compound & symmetry & system & theory & remark & surface formation energy [J m-2] \\
\hline
Au₃Ag₄(010) slab & Immm, #71 & 10.2 Å thick film & PBEsol & - & 1.2 \\
Ti₄SnTe₈(001) slab & F4̄3m, #216 & 11.2 Å thick film & SevenNet-l3i5 (machine-learned potential) & - & 0.1 \\
PuTe & Fm-3m & (110) surface, 4.3 Å film & r²SCAN & doubtful: it includes the strain energy of another functional's geometry & 0.6 \\
TiFeCuAl(110) slab & F4̄3m, #216 & 16.6 Å thick film & EAM (force field) & - & 1.4 \\
Co₄ZnAl₅(110) slab & P4/mmm, #123 & 6.0 Å thick film & r²SCAN & - & 2.0 \\
Sc6NiGa5 & Cmmm & (010) surface, 6.9 Å film & LDA & doubtful: it includes the strain energy of another functional's geometry & 1.5 \\
Y₄PtIn₃(110) slab & P4/mmm, #123 & 7.5 Å thick film & HSE06 & doubtful: it includes the strain energy of another functional's geometry & 1.0 \\
VFePt₂(001) slab & Pmmn, #59 & 9.4 Å thick film & SevenNet-0 (machine-learned potential) & - & 1.3 \\
AgSbS₂(100) slab & Pnma, #62 & 12.3 Å thick film & r²SCAN & - & 0.4 \\
Co₄NiCu(112̄0) slab & P3m1, #156 & 6.1 Å thick film & SOGGA & doubtful: it includes the strain energy of another functional's geometry & 2.9 \\
HfTiMoPd(110) slab & P4mm, #99 & 4.6 Å thick film & PET-OMAD-S (machine-learned potential) & - & 1.9 \\
Mg₂Y₃Ag(110) slab & P4/mmm, #123 & 7.8 Å thick film & PET-MAD-S 1.6 (machine-learned potential) & - & 1.0 \\